Relaxed structures from a DFT study of an adatom of Al on free-standing monolayer GeSe (puckered)

They can include metastable forms and reference structures, such as a clean host or a free molecule. Learned potentials proposed many of the starting structures, and made any amorphous part.

A slab (AlGe50Se50, charge +1), relaxed in HSE06:
101
Lattice="18.9911 0 0 0 23.0254 0 0 0 19" pbc="T T F"
Ge 15.198 22.993 7.354
Ge 18.986 22.993 7.355
Ge 3.81 0.015 7.506
Ge 7.596 0.002 7.526
Ge 11.383 0.015 7.506
Se 17.092 2.937 7.523
Ge 0.039 4.648 7.507
Ge 15.153 4.648 7.507
Ge 15.197 18.339 7.498
Ge 18.987 18.339 7.498
Ge 3.791 18.398 7.54
Ge 11.402 18.398 7.54
Se 17.092 21.278 7.476
Se 5.699 2.85 7.648
Se 9.494 2.85 7.648
Ge 3.806 4.584 7.552
Ge 7.596 4.592 7.559
Ge 11.386 4.584 7.552
Ge 7.596 9.149 7.589
Ge 0.012 9.186 7.564
Ge 3.82 9.174 7.583
Ge 11.373 9.174 7.583
Ge 15.181 9.187 7.564
Ge 0.006 13.743 7.561
Ge 15.186 13.743 7.561
Ge 3.807 13.766 7.579
Ge 7.596 13.786 7.592
Ge 11.386 13.766 7.579
Ge 7.596 18.41 7.556
Se 1.891 21.299 7.583
Se 5.691 21.299 7.645
Se 9.502 21.299 7.645
Se 13.302 21.299 7.583
Se 1.892 2.853 7.672
Se 13.301 2.852 7.672
Se 5.699 7.417 7.708
Se 9.493 7.417 7.708
Se 1.914 7.451 7.679
Se 13.278 7.451 7.679
Se 17.092 7.455 7.661
Se 1.914 12.027 7.704
Se 5.708 12.05 7.731
Se 9.485 12.05 7.731
Se 13.279 12.027 7.704
Se 17.092 12.019 7.692
Se 17.092 16.621 7.668
Se 1.896 16.654 7.699
Se 5.69 16.684 7.707
Se 9.502 16.684 7.707
Se 13.297 16.654 7.699
Se 15.266 0.579 9.842
Se 18.918 0.579 9.842
Ge 17.092 20.623 9.872
Se 3.784 0.561 9.978
Se 7.596 0.556 9.99
Se 11.408 0.561 9.978
Ge 17.092 2.436 9.955
Se 3.787 5.11 10.02
Se 7.596 5.107 10.031
Se 11.406 5.111 10.02
Se 15.2 5.149 9.975
Se 18.984 5.148 9.975
Se 0.004 9.724 10.028
Se 3.806 9.727 10.045
Se 7.596 9.719 10.049
Se 11.387 9.727 10.045
Se 15.189 9.725 10.028
Se -0.001 14.328 10.02
Se 15.193 14.328 10.02
Se 3.797 14.363 10.037
Se 7.596 14.392 10.047
Se 11.395 14.363 10.037
Se 3.763 19.037 9.988
Se 7.596 19.016 10.005
Se 11.429 19.037 9.988
Se 15.21 19.014 9.964
Se 18.974 19.014 9.964
Ge 1.93 2.311 10.119
Ge 5.706 2.294 10.105
Ge 9.487 2.294 10.105
Ge 13.263 2.311 10.119
Ge 1.905 6.872 10.13
Ge 13.288 6.872 10.13
Ge 17.092 6.895 10.113
Ge 17.092 16.047 10.137
Ge 5.695 20.748 10.109
Ge 9.498 20.748 10.109
Ge 1.896 20.779 10.051
Ge 13.297 20.779 10.05
Ge 5.698 6.842 10.162
Ge 9.494 6.842 10.162
Ge 1.905 11.456 10.163
Ge 5.704 11.456 10.186
Ge 9.488 11.456 10.186
Ge 13.288 11.456 10.163
Ge 17.092 11.454 10.153
Ge 1.891 16.063 10.161
Ge 5.69 16.11 10.167
Ge 9.502 16.11 10.167
Ge 13.302 16.063 10.161
Al 17.091 22.65 11.646

A slab (AlGe50Se50, charge +1), relaxed in HSE06:
101
Lattice="18.9911 0 0 0 23.0254 0 0 0 19" pbc="T T F"
Ge 0 4.562 7.303
Ge 0 22.846 7.357
Se 1.876 2.884 7.535
Se 17.116 2.884 7.536
Ge 3.815 4.639 7.507
Ge 15.177 4.639 7.508
Ge 0 18.331 7.548
Ge 7.591 0.019 7.587
Ge 11.4 0.019 7.587
Se 5.681 2.885 7.646
Se 13.311 2.885 7.647
Ge 7.605 4.61 7.553
Ge 11.386 4.61 7.553
Ge 3.829 9.224 7.571
Ge 7.604 9.188 7.594
Ge 11.387 9.189 7.594
Ge 15.162 9.224 7.571
Ge 0 9.252 7.571
Ge 0 13.777 7.585
Ge 3.816 13.775 7.598
Ge 7.61 13.763 7.612
Ge 11.381 13.763 7.612
Ge 15.175 13.775 7.598
Ge 3.817 18.344 7.564
Ge 15.174 18.344 7.564
Ge 7.6 18.389 7.603
Ge 11.391 18.389 7.603
Se 1.931 21.197 7.634
Se 17.06 21.197 7.635
Ge 3.78 22.991 7.554
Ge 15.211 22.991 7.555
Se 9.496 2.867 7.676
Se 9.495 7.446 7.691
Se 1.906 7.505 7.662
Se 5.699 7.455 7.686
Se 13.291 7.455 7.686
Se 17.085 7.505 7.662
Se 1.908 12.048 7.708
Se 5.71 12.035 7.73
Se 9.495 12.02 7.741
Se 13.281 12.035 7.73
Se 17.083 12.048 7.708
Se 1.911 16.618 7.695
Se 5.725 16.635 7.732
Se 13.266 16.635 7.732
Se 17.08 16.618 7.695
Se 5.684 21.311 7.732
Se 9.496 21.321 7.729
Se 13.307 21.311 7.733
Se 9.495 16.67 7.756
Se 0 0.457 9.806
Se 0 5.245 9.802
Ge 1.804 2.224 9.934
Ge 17.187 2.224 9.934
Se 3.73 0.643 10.029
Se 7.567 0.619 10.037
Se 11.424 0.62 10.037
Se 15.261 0.644 10.03
Se 7.59 5.144 10.021
Se 11.401 5.144 10.021
Se 3.773 5.152 9.974
Se 15.219 5.152 9.975
Se 3.797 9.737 10.041
Se 15.194 9.737 10.041
Se 0 9.757 10.033
Se 0 14.336 10.044
Se 0 18.923 10.004
Se 3.801 18.942 10.022
Se 15.19 18.942 10.022
Ge 9.496 2.337 10.144
Ge 5.689 2.373 10.113
Ge 13.302 2.374 10.113
Ge 5.702 6.881 10.138
Ge 9.495 6.882 10.145
Ge 13.29 6.881 10.138
Ge 1.967 6.962 10.097
Ge 17.024 6.963 10.097
Se 7.594 9.713 10.062
Se 11.397 9.713 10.062
Se 3.806 14.338 10.057
Se 7.605 14.334 10.073
Se 11.386 14.334 10.072
Se 15.185 14.338 10.057
Se 7.594 19.005 10.058
Se 11.397 19.005 10.058
Ge 1.895 20.647 10.112
Ge 17.096 20.647 10.113
Ge 9.495 11.446 10.197
Ge 1.906 11.488 10.164
Ge 5.709 11.462 10.185
Ge 13.282 11.462 10.185
Ge 17.085 11.488 10.165
Ge 1.903 16.066 10.161
Ge 5.707 16.065 10.191
Ge 9.496 16.067 10.212
Ge 13.284 16.065 10.191
Ge 17.088 16.066 10.161
Ge 5.678 20.696 10.186
Ge 9.496 20.739 10.184
Ge 13.313 20.695 10.186
Al -0.001 3.497 11.697

A slab (AlGe50Se50, net moment 1 μB), relaxed in HSE06:
101
Lattice="18.9911 0 0 0 23.0254 0 0 0 19" pbc="T T F"
Ge 0.001 4.555 7.317
Ge 11.358 4.585 7.52
Ge 15.196 4.61 7.487
Ge -0.001 9.25 7.51
Ge 3.821 9.199 7.521
Ge 7.574 9.156 7.523
Ge 11.353 9.164 7.503
Ge 15.125 9.251 7.481
Ge 0.01 13.789 7.495
Ge 3.813 13.799 7.508
Ge 7.597 13.798 7.511
Ge 11.364 13.801 7.504
Ge 15.178 13.784 7.491
Ge 15.196 18.336 7.477
Ge 0.001 18.374 7.507
Ge 3.82 18.413 7.523
Ge 7.625 18.408 7.519
Ge 11.417 18.352 7.484
Ge 0.028 22.912 7.48
Ge 7.628 22.954 7.505
Ge 11.426 23.007 7.522
Ge 15.217 23.002 7.533
Se 13.304 2.883 7.617
Se 17.134 2.864 7.554
Ge 3.762 4.533 7.589
Ge 7.526 4.523 7.57
Se 9.465 7.421 7.645
Se 1.898 7.495 7.645
Se 13.272 7.455 7.622
Se 17.051 7.549 7.594
Se 1.914 12.06 7.619
Se 5.7 12.061 7.633
Se 9.477 12.054 7.622
Se 13.268 12.061 7.594
Se 17.094 12.055 7.594
Se 9.52 16.634 7.599
Se 13.305 16.605 7.595
Se 17.099 16.618 7.597
Se 1.914 16.666 7.615
Se 5.715 16.679 7.62
Se 1.914 21.191 7.596
Se 5.749 21.193 7.567
Se 17.082 21.237 7.628
Se 9.553 21.257 7.622
Ge 3.838 22.947 7.597
Se 5.633 2.788 7.744
Se 9.472 2.835 7.654
Se 5.678 7.429 7.67
Se 13.329 21.284 7.652
Se 1.804 2.863 7.757
Se 18.92 5.325 9.783
Se 15.207 5.177 9.94
Se 15.166 9.79 9.942
Se 11.433 18.928 9.942
Se 15.194 18.9 9.937
Se 18.974 0.397 9.965
Se 7.635 0.463 9.973
Se 11.437 0.568 9.975
Se 15.232 0.626 9.996
Ge 17.229 2.201 9.964
Se 7.573 5.131 10.014
Se 11.381 5.142 9.976
Se 3.753 5.167 10.026
Ge 16.984 7.034 10.043
Se 3.795 9.767 9.976
Se 7.586 9.752 9.973
Se 11.377 9.754 9.952
Se 18.982 9.788 9.963
Ge 13.256 11.512 10.05
Se 0.01 14.349 9.951
Se 11.388 14.347 9.962
Se 15.194 14.326 9.951
Se 3.809 14.375 9.96
Se 7.601 14.375 9.963
Se 18.982 18.918 9.964
Se 3.818 18.973 9.978
Se 7.638 18.954 9.963
Ge 5.698 20.756 10.044
Se 3.854 0.3 10.054
Ge 9.486 2.241 10.105
Ge 13.298 2.34 10.079
Ge 5.689 6.873 10.131
Ge 9.467 6.865 10.104
Ge 13.271 6.882 10.077
Ge 1.942 6.984 10.094
Ge 1.902 11.513 10.076
Ge 5.705 11.496 10.087
Ge 9.484 11.486 10.076
Ge 17.072 11.522 10.053
Ge 1.904 16.096 10.067
Ge 5.71 16.114 10.073
Ge 9.502 16.105 10.061
Ge 13.296 16.063 10.058
Ge 17.091 16.067 10.056
Ge 13.322 20.646 10.095
Ge 17.085 20.628 10.084
Ge 1.903 20.672 10.06
Ge 9.529 20.66 10.078
Ge 5.648 2.081 10.189
Ge 1.676 2.277 10.217
Al 18.735 3.623 11.683

A slab (AlGe50Se50, charge -1), relaxed in r2SCAN+rVV10:
101
Lattice="18.8253 0 0 0 23.1651 0 0 0 19" pbc="T T F"
Se 1.525 20.784 7.439
Ge 18.693 22.7 7.493
Ge 3.866 18.487 7.801
Ge 18.813 18.674 7.78
Ge 14.982 18.224 7.948
Ge 14.974 23.059 7.915
Ge 3.757 13.849 7.999
Ge 0.01 13.929 8.01
Se 1.899 16.897 7.975
Ge 7.547 18.449 8.021
Ge 11.248 18.369 8.008
Se 16.718 21.229 7.956
Ge 7.605 0.114 8.146
Ge 0.057 4.551 8.082
Ge 15.133 4.592 8.087
Ge 11.355 4.699 8.144
Ge 0.014 9.249 8.093
Ge 3.753 9.207 8.114
Ge 7.5 9.214 8.149
Ge 15.099 9.297 8.115
Ge 11.237 13.738 8.081
Ge 7.507 13.773 8.075
Ge 15.047 13.958 8.118
Se 16.775 16.478 8.071
Se 5.691 16.707 8.091
Se 13.095 21.366 8.126
Ge 11.29 23.149 8.068
Se 1.938 2.839 8.248
Se 16.995 2.827 8.171
Se 13.21 2.93 8.223
Ge 3.78 4.613 8.153
Ge 7.57 4.701 8.171
Se 9.436 7.545 8.244
Se 16.96 7.541 8.246
Ge 11.331 9.295 8.166
Se 9.344 12.005 8.249
Se 1.878 12.147 8.175
Se 5.607 12.089 8.219
Se 13.146 12.079 8.207
Se 16.951 12.223 8.172
Se 13.032 16.578 8.17
Se 9.365 16.676 8.165
Se 9.406 21.468 8.239
Se 5.707 2.952 8.321
Se 9.475 2.994 8.293
Se 1.871 7.498 8.257
Se 5.621 7.465 8.281
Se 13.231 7.567 8.265
Se 5.774 21.559 8.272
Ge 3.776 23.068 8.526
Ge 2.441 21.272 9.694
Se 0.115 0.224 10.013
Se 3.796 19.216 10.219
Se 18.684 19.046 10.268
Se 15.085 0.451 10.384
Se 3.71 14.54 10.415
Se 0.041 14.561 10.44
Se 14.927 18.917 10.407
Se 11.36 0.579 10.523
Ge 17.091 1.986 10.534
Se -0.001 5.17 10.531
Se 15.128 5.175 10.539
Se -0.001 9.89 10.528
Se 11.199 14.333 10.535
Se 7.462 14.422 10.517
Ge 5.62 16.202 10.55
Ge 16.883 16.211 10.519
Ge 1.864 16.351 10.454
Se 7.571 19.014 10.48
Se 11.25 19.016 10.453
Ge 16.803 20.656 10.472
Se 7.612 0.694 10.61
Ge 13.276 2.254 10.649
Se 3.737 5.162 10.613
Se 7.588 5.291 10.63
Se 11.367 5.28 10.598
Se 3.725 9.823 10.557
Se 7.47 9.776 10.606
Se 11.295 9.803 10.626
Se 15.106 9.916 10.558
Ge 1.877 11.604 10.634
Ge 16.967 11.658 10.627
Se 14.992 14.371 10.594
Ge 9.368 16.106 10.632
Ge 13.091 16.066 10.646
Ge 13.143 20.699 10.571
Ge 5.734 20.775 10.641
Ge 1.81 2.177 10.666
Ge 9.524 2.351 10.736
Ge 1.856 6.896 10.711
Ge 5.627 6.928 10.742
Ge 16.978 6.916 10.687
Ge 9.478 7.029 10.701
Ge 13.28 6.952 10.71
Ge 5.604 11.533 10.682
Ge 9.378 11.496 10.714
Ge 13.177 11.604 10.655
Ge 9.417 20.757 10.659
Ge 5.824 2.552 10.801
Se 3.95 0.851 10.89
Al 0.667 21.198 11.561

A slab (AlGe50Se50, charge -1), relaxed in r2SCAN+rVV10:
101
Lattice="18.8253 0 0 0 23.1651 0 0 0 19" pbc="T T F"
Se 2.012 3.243 7.404
Ge 18.712 4.574 7.396
Ge 3.916 4.902 7.625
Se 5.685 3.018 7.838
Ge 15.183 4.434 7.826
Ge 11.379 4.573 7.847
Ge 7.629 4.662 7.784
Se 17.067 2.682 7.889
Se 1.864 7.597 7.909
Ge 3.777 9.33 7.893
Ge 18.784 9.318 7.908
Ge 3.789 23.052 7.877
Se 13.229 2.798 8.012
Se 9.466 2.884 8.001
Se 5.696 7.634 7.972
Se 9.479 7.616 8.02
Se 16.928 7.573 8.038
Ge 11.383 9.306 7.981
Ge 15.061 9.303 7.957
Ge 7.594 9.372 7.986
Ge 7.54 23.104 7.962
Se 13.236 7.528 8.062
Ge 7.524 13.811 8.088
Ge 3.753 13.875 8.079
Ge 15.054 14.023 8.146
Ge 18.817 13.955 8.093
Ge 7.511 18.416 8.136
Ge 11.221 18.353 8.135
Ge 3.796 18.469 8.127
Ge 15.053 22.835 8.054
Ge 11.31 23.037 8.078
Se 5.609 12.107 8.153
Se 9.412 12.1 8.155
Se 1.852 12.179 8.154
Se 13.208 12.263 8.21
Se 16.926 12.252 8.191
Ge 11.281 13.953 8.17
Se 13.062 16.636 8.207
Ge 0.013 18.604 8.208
Se 16.748 21.012 8.211
Se 1.972 21.348 8.204
Se 5.69 21.376 8.177
Se 9.388 21.38 8.246
Ge 0.249 0.085 8.274
Se 5.642 16.699 8.266
Se 9.326 16.657 8.319
Se 1.881 16.808 8.282
Se 16.964 16.88 8.27
Ge 15.039 18.61 8.25
Se 13.091 21.267 8.384
Ge 1.552 1.938 9.517
Se 0.043 5.167 9.905
Se 3.757 5.218 10.118
Se 3.67 0.836 10.214
Se 7.562 5.254 10.243
Se 7.45 0.727 10.35
Ge 5.597 2.525 10.314
Se 15.152 5.075 10.278
Se 11.342 5.189 10.297
Ge 1.895 6.92 10.319
Ge 17.129 1.952 10.413
Ge 16.976 6.825 10.445
Ge 9.467 6.95 10.443
Ge 5.649 6.953 10.396
Se 3.722 9.75 10.377
Se 11.355 9.826 10.448
Se 15.083 9.829 10.42
Se 18.81 9.805 10.38
Se 11.274 0.647 10.473
Se 15.045 0.583 10.5
Ge 13.189 2.347 10.495
Ge 9.391 2.389 10.477
Ge 13.277 6.837 10.481
Se 7.536 9.777 10.461
Se 3.739 14.392 10.547
Se 0.002 14.479 10.55
Ge 1.868 11.508 10.579
Ge 5.623 11.471 10.591
Ge 9.444 11.545 10.595
Ge 13.21 11.574 10.629
Ge 16.952 11.554 10.604
Se 7.468 14.293 10.564
Se 11.231 14.33 10.631
Se 15.073 14.551 10.605
Se 11.151 18.983 10.604
Se 3.821 19.063 10.565
Se 7.485 19.093 10.578
Ge 5.641 20.84 10.644
Ge 5.642 16.073 10.71
Ge 1.895 16.174 10.711
Ge 13.152 16.279 10.663
Ge 16.959 16.268 10.707
Se 14.861 18.748 10.722
Se 0.045 19.182 10.665
Ge 9.372 20.791 10.702
Ge 1.973 20.853 10.679
Ge 16.898 20.893 10.667
Se 18.533 23.047 10.73
Ge 9.357 16.015 10.769
Ge 13.121 20.571 10.841
Al 0.417 3.242 11.604

A slab (AlGe50Se50, charge -1), relaxed in r2SCAN+rVV10:
101
Lattice="18.8253 0 0 0 23.1651 0 0 0 19" pbc="T T F"
Ge 15.058 18.426 7.362
Ge 11.302 18.457 7.39
Ge 0.001 23.065 7.447
Ge 0.004 13.856 7.479
Ge 3.769 13.853 7.491
Ge 7.53 13.866 7.48
Ge 11.305 13.883 7.457
Ge 15.053 13.879 7.456
Se 9.392 16.747 7.527
Se 13.173 16.674 7.468
Se 16.98 16.727 7.524
Ge 0.003 18.5 7.484
Ge 7.538 18.521 7.463
Se 9.459 21.349 7.537
Se 16.918 21.315 7.502
Ge 11.315 23.102 7.521
Ge 15.076 23.1 7.511
Ge 11.309 9.167 7.593
Ge 15.05 9.167 7.595
Ge 3.771 9.272 7.61
Ge 7.585 9.252 7.593
Ge 18.777 9.255 7.6
Se 1.891 12.121 7.646
Se 5.651 12.125 7.647
Se 13.177 12.141 7.609
Se 16.94 12.143 7.62
Se 9.415 12.151 7.622
Se 1.895 16.783 7.602
Se 5.629 16.812 7.619
Ge 3.754 18.556 7.557
Se 1.901 21.379 7.563
Se 5.655 21.369 7.623
Se 13.202 21.38 7.568
Ge 3.777 23.11 7.594
Ge 3.753 4.62 7.709
Ge 11.235 4.553 7.738
Ge 15.109 4.56 7.738
Ge 7.569 23.133 7.661
Se 13.181 2.877 7.81
Ge 7.464 4.542 7.849
Se 13.18 7.438 7.815
Se 9.414 7.472 7.815
Se 16.948 7.475 7.825
Se 1.857 7.571 7.784
Se 5.682 7.567 7.775
Se 9.356 2.834 7.931
Se 17.007 2.845 7.945
Ge 0.079 4.548 7.853
Se 1.974 2.892 8.207
Se 5.535 2.908 8.214
Se 11.31 19 9.827
Se 15.058 18.971 9.8
Se 18.67 0.182 9.933
Se 0.002 14.467 9.921
Se 3.771 14.479 9.935
Se 7.532 14.488 9.921
Se 11.297 14.496 9.895
Se 15.056 14.491 9.893
Ge 13.177 16.243 9.945
Se 18.784 19.038 9.949
Se 7.573 19.071 9.908
Se 11.355 0.408 10.004
Se 15.048 0.438 10.003
Se 7.561 9.911 10.029
Se 11.307 9.89 10.007
Se 15.049 9.889 10.008
Se 18.801 9.917 10.033
Ge 1.879 16.201 10.049
Ge 9.42 16.227 9.992
Ge 16.943 16.207 9.993
Se 3.742 19.097 10.024
Ge 13.191 20.682 10.006
Ge 1.823 20.762 10.027
Ge 16.908 20.804 9.986
Ge 9.427 20.855 10.002
Se 3.843 0.156 10.143
Se 7.622 0.231 10.1
Se 3.768 5.481 10.108
Se 3.772 9.898 10.05
Ge 1.876 11.626 10.117
Ge 5.667 11.625 10.117
Ge 9.444 11.636 10.09
Ge 13.178 11.623 10.076
Ge 16.912 11.637 10.089
Ge 5.652 16.212 10.061
Ge 5.704 20.815 10.081
Ge 13.177 2.153 10.222
Se 11.289 5.171 10.181
Se 15.07 5.172 10.18
Se 0.017 5.286 10.248
Se 7.521 5.278 10.246
Ge 5.704 7.112 10.249
Ge 9.361 1.99 10.335
Ge 17 2.048 10.332
Ge 9.442 6.947 10.292
Ge 13.174 6.886 10.283
Ge 16.917 6.95 10.299
Ge 1.84 7.117 10.258
Ge 2.574 2.383 10.613
Ge 5.134 2.424 10.646
Al 1.723 23.115 11.638

A slab (AlGe50Se50, charge -1), relaxed in HSE06:
101
Lattice="18.9911 0 0 0 23.0254 0 0 0 19" pbc="T T F"
Se 2.035 3.24 7.384
Ge 18.887 4.553 7.42
Ge 3.943 4.923 7.614
Se 5.744 3.049 7.783
Ge 15.339 4.407 7.812
Ge 11.497 4.575 7.812
Ge 7.707 4.686 7.751
Ge 3.852 22.902 7.816
Se 17.234 2.639 7.895
Se 9.56 2.895 7.935
Se 1.877 7.559 7.85
Se 5.755 7.598 7.901
Ge 3.817 9.291 7.858
Ge 7.676 9.349 7.949
Ge 11.493 9.289 7.943
Ge 15.207 9.274 7.925
Ge 18.951 9.284 7.877
Ge 7.622 22.972 7.912
Se 13.358 2.789 7.965
Se 13.362 7.505 8.005
Se 17.082 7.535 7.988
Se 9.582 7.591 7.962
Ge 7.592 13.71 8.036
Ge 3.793 13.781 8.031
Ge 15.177 22.675 8.017
Ge 11.417 22.901 8.035
Se 5.655 12.001 8.078
Se 9.498 12.011 8.066
Se 1.874 12.09 8.091
Se 13.349 12.202 8.138
Se 17.09 12.181 8.13
Ge 0.007 13.879 8.051
Ge 11.404 13.899 8.135
Ge 15.205 13.965 8.104
Se 13.168 16.482 8.124
Ge 11.316 18.193 8.072
Ge 7.591 18.276 8.08
Ge 3.852 18.354 8.082
Se 2.024 21.201 8.144
Se 5.769 21.23 8.119
Ge 0.281 0.074 8.219
Se 9.403 16.498 8.247
Se 5.701 16.57 8.196
Se 1.922 16.693 8.215
Se 17.144 16.783 8.204
Ge 0.048 18.5 8.165
Ge 15.213 18.528 8.207
Se 16.881 20.834 8.176
Se 9.482 21.246 8.19
Se 13.2 21.109 8.329
Ge 1.589 1.927 9.473
Se 0.054 5.152 9.908
Se 3.722 0.831 10.142
Se 3.807 5.231 10.103
Ge 5.654 2.54 10.248
Se 7.644 5.248 10.211
Se 7.527 0.747 10.292
Se 15.285 5.068 10.25
Se 11.456 5.171 10.261
Ge 1.923 6.931 10.267
Ge 5.721 6.969 10.334
Se 3.757 9.676 10.345
Se 11.379 0.655 10.424
Ge 17.279 1.934 10.385
Ge 13.318 2.339 10.443
Ge 9.484 2.408 10.407
Ge 13.395 6.833 10.424
Ge 17.128 6.819 10.397
Ge 9.566 6.943 10.386
Se 7.613 9.72 10.423
Se 18.98 9.748 10.351
Se 11.471 9.794 10.409
Se 15.227 9.785 10.387
Se 15.19 0.56 10.45
Ge 1.893 11.445 10.522
Ge 5.683 11.404 10.523
Ge 9.543 11.521 10.513
Ge 17.111 11.509 10.547
Se 7.527 14.16 10.517
Se 3.781 14.282 10.501
Se 0.021 14.389 10.51
Se 11.245 18.816 10.544
Se 3.885 18.928 10.524
Se 7.569 18.945 10.522
Ge 13.339 11.544 10.562
Se 11.326 14.196 10.6
Se 15.232 14.475 10.565
Ge 5.702 15.956 10.642
Ge 1.933 16.078 10.647
Ge 13.299 16.212 10.587
Ge 17.131 16.186 10.643
Se 0.089 19.059 10.626
Ge 9.466 20.639 10.64
Ge 2.03 20.727 10.619
Ge 5.722 20.699 10.586
Ge 17.09 20.766 10.635
Ge 9.444 15.875 10.705
Se 14.973 18.585 10.68
Se 18.695 22.877 10.668
Ge 13.22 20.408 10.783
Al 0.477 3.212 11.616

A slab (AlGe50Se50, charge -2, net moment 1 μB), relaxed in r2SCAN+rVV10:
101
Lattice="18.8253 0 0 0 23.1651 0 0 0 19" pbc="T T F"
Se 2.002 3.227 7.41
Ge 18.687 4.563 7.454
Ge 3.905 4.902 7.595
Ge 7.659 4.685 7.727
Se 5.71 3.051 7.781
Ge 11.439 4.547 7.824
Ge 3.8 23.059 7.802
Ge 7.518 23.066 7.812
Se 9.488 2.897 7.915
Ge 15.188 4.42 7.892
Se 1.874 7.619 7.896
Se 5.708 7.654 7.926
Ge 11.403 9.345 7.943
Ge 18.78 9.312 7.903
Ge 3.788 9.351 7.856
Ge 7.613 9.395 7.932
Ge 11.283 22.946 7.897
Se 13.252 2.769 8.032
Se 9.508 7.651 7.987
Ge 15.08 9.307 7.953
Ge 7.517 13.829 8.004
Ge 3.737 13.865 8.017
Ge 11.198 18.322 7.992
Ge 7.495 18.355 7.994
Ge 3.772 18.462 8.038
Se 5.672 21.338 8.034
Ge 14.981 22.789 7.978
Se 17.074 2.72 8.122
Se 13.243 7.559 8.059
Se 16.932 7.563 8.059
Se 5.596 12.106 8.072
Se 9.419 12.138 8.057
Se 1.834 12.171 8.114
Se 13.239 12.307 8.15
Ge 11.307 14.011 8.104
Ge 18.816 13.962 8.059
Ge 15.078 14.067 8.097
Se 13.079 16.658 8.069
Se 13.015 21.11 8.106
Se 9.339 21.318 8.052
Se 16.928 12.268 8.173
Se 9.295 16.582 8.17
Se 5.598 16.674 8.15
Se 1.875 16.804 8.226
Se 17.004 16.94 8.204
Ge 0.048 18.662 8.18
Ge 15.117 18.72 8.182
Se 16.772 21.015 8.194
Se 1.931 21.435 8.196
Ge 0.23 0.212 8.428
Ge 1.648 2.007 9.589
Se 0.093 5.214 9.939
Se 3.785 0.795 10.143
Se 3.785 5.228 10.086
Se 7.476 0.673 10.207
Ge 5.662 2.488 10.25
Se 7.595 5.272 10.184
Se 11.217 0.507 10.309
Se 15.123 5.118 10.327
Se 11.35 5.191 10.265
Ge 1.942 6.959 10.315
Ge 5.675 6.961 10.345
Se 3.735 9.772 10.338
Se 14.92 0.299 10.378
Ge 9.422 2.298 10.369
Ge 9.496 6.957 10.405
Se 7.553 9.826 10.395
Se 18.811 9.817 10.371
Se 11.36 9.907 10.399
Se 15.083 9.863 10.407
Se 11.112 18.948 10.445
Se 7.466 19.044 10.425
Ge 13.213 2.094 10.485
Ge 16.981 6.838 10.473
Ge 13.252 6.867 10.483
Ge 1.875 11.517 10.541
Ge 5.635 11.505 10.513
Ge 9.45 11.629 10.502
Se 7.447 14.295 10.478
Se 3.731 14.388 10.482
Se 0 14.512 10.508
Se 15.084 14.64 10.542
Ge 13.184 16.407 10.531
Se 3.821 19.067 10.468
Ge 9.342 20.743 10.518
Ge 5.651 20.818 10.504
Ge 13.221 11.639 10.571
Ge 16.959 11.574 10.584
Se 11.232 14.358 10.554
Ge 9.35 16.024 10.634
Ge 5.628 16.076 10.602
Ge 16.978 16.336 10.634
Se 14.826 18.776 10.641
Se 0.077 19.232 10.636
Ge 13.071 20.618 10.6
Ge 17.175 2.11 10.716
Ge 1.906 16.188 10.651
Ge 2.004 20.887 10.651
Ge 16.919 20.987 10.658
Se 18.513 23.104 10.865
Al 0.607 3.312 11.59

A slab (AlGe50Se50, charge -2, net moment 1 μB), relaxed in r2SCAN+rVV10:
101
Lattice="18.8253 0 0 0 23.1651 0 0 0 19" pbc="T T F"
Al 17.295 20.311 7.319
Ge 0.002 22.438 7.614
Ge 15.469 18.691 8.379
Se 16.945 16.631 8.616
Ge 18.626 18.475 8.569
Ge 3.791 18.327 8.736
Ge 11.362 18.274 8.714
Se 1.997 21.263 8.657
Ge 0.025 13.856 8.846
Ge 7.56 18.395 8.844
Ge 3.738 23.138 8.798
Ge 7.554 23.151 8.842
Ge 11.28 0.044 8.857
Ge 15.053 13.845 8.851
Se 13.096 16.498 8.871
Se 2.026 16.556 8.885
Se 5.678 21.438 8.891
Se 9.441 21.431 8.928
Se 13.211 21.566 8.901
Ge 14.988 0.279 8.96
Ge 0.01 4.599 9.043
Ge 3.709 4.598 9.008
Ge 7.481 4.649 9.038
Ge 15.116 4.623 9.024
Ge 0.006 9.247 9.015
Ge 15.072 9.25 9.013
Ge 11.294 9.265 9.047
Se 16.961 12.119 9.029
Ge 7.538 13.785 9.009
Ge 3.779 13.908 8.998
Ge 11.31 13.938 8.996
Se 9.396 16.659 9.029
Se 5.625 2.898 9.123
Se 9.393 2.96 9.129
Ge 11.281 4.686 9.051
Ge 3.748 9.269 9.058
Ge 7.521 9.301 9.091
Se 1.907 12.149 9.09
Se 13.163 12.144 9.068
Se 5.713 16.671 9.056
Se 1.857 2.876 9.163
Se 16.968 2.89 9.182
Se 13.163 2.959 9.156
Se 1.88 7.525 9.175
Se 9.403 7.548 9.183
Se 13.18 7.533 9.163
Se 16.95 7.525 9.164
Se 5.637 7.561 9.177
Se 5.654 12.082 9.165
Se 9.415 12.09 9.162
Se 16.946 21.849 9.238
Se 15.203 19.178 10.936
Se 18.754 19.093 11.008
Ge 16.917 16.301 11.145
Se 11.389 19.061 11.134
Ge 1.794 20.86 11.119
Se 3.724 19.13 11.154
Se 3.718 0.429 11.293
Se 7.528 0.493 11.318
Se 11.282 0.553 11.34
Se 15.1 14.505 11.263
Se 18.798 14.554 11.255
Ge 1.923 16.229 11.328
Ge 13.175 16.223 11.303
Se 7.558 19.098 11.255
Ge 5.629 20.813 11.33
Ge 13.279 20.789 11.295
Se 15.02 0.63 11.446
Se 15.076 9.887 11.444
Se 18.822 9.878 11.45
Ge 9.5 20.765 11.353
Ge 5.584 2.146 11.527
Ge 9.382 2.239 11.544
Se 0.004 5.197 11.514
Se 3.76 5.207 11.468
Se 7.504 5.221 11.492
Se 11.283 5.236 11.503
Se 15.062 5.221 11.482
Se 7.528 9.802 11.55
Se 3.73 9.866 11.508
Se 11.33 9.863 11.493
Ge 1.871 11.619 11.549
Ge 13.191 11.621 11.526
Ge 16.954 11.632 11.493
Se 3.792 14.424 11.456
Se 7.543 14.438 11.458
Se 11.289 14.421 11.461
Ge 5.664 16.167 11.522
Ge 9.428 16.166 11.505
Se 0.014 0.65 11.61
Ge 13.128 2.317 11.599
Ge 1.887 6.92 11.626
Ge 5.618 6.949 11.616
Ge 16.954 6.927 11.623
Ge 9.381 6.961 11.625
Ge 13.188 6.95 11.612
Ge 5.647 11.569 11.609
Ge 9.414 11.572 11.6
Ge 17.004 20.79 11.586
Ge 1.874 2.232 11.65
Ge 17.02 2.304 11.681
